Task: estimate the DFT (r2SCAN) result for Nb2Ti2MoWCo2 [Pma2] (2 + 2 superlattice).
Answer: mean distance from W to its 14 nearest neighbours 2.884 Å